Simulation summary

Fe1 Ni1 Pt1 (space group Cc, #9) by r2SCAN → states at Fermi level with spin-orbit coupling 0.72 per eV per atom, cohesive energy with spin-orbit coupling 4.96 eV/atom
Al1 Fe1 Pt6 (space group P4/mmm, #123) by r2SCAN → states at Fermi level with spin-orbit coupling 0.72 per eV per atom, cohesive energy with spin-orbit coupling 5.37 eV/atom
Ir4 Nb1 Si3 Y2 (space group P-4m2, #115) by r2SCAN → states at Fermi level with spin-orbit coupling 0.52 per eV per atom, cohesive energy with spin-orbit coupling 6.46 eV/atom
Ti3Rh4Au (space group R-3m) by r2SCAN → states at Fermi level with spin-orbit coupling 0.61 per eV per atom
LaIr2AlB (space group Cmcm) by r2SCAN → states at Fermi level with spin-orbit coupling 0.51 per eV per atom, cohesive energy with spin-orbit coupling 6.11 eV/atom
Ir3 P4 Ru1 Y2 (space group P-4m2, #115) by r2SCAN → states at Fermi level with spin-orbit coupling 0.34 per eV per atom, cohesive energy with spin-orbit coupling 5.82 eV/atom
Pa1 S4 U1 (space group I41/amd, #141) by r2SCAN → states at Fermi level with spin-orbit coupling 0.70 per eV per atom
Cu2InGeTe4 (space group I-42m) by r2SCAN+rVV10 → states at Fermi level with spin-orbit coupling 0.49 per eV per atom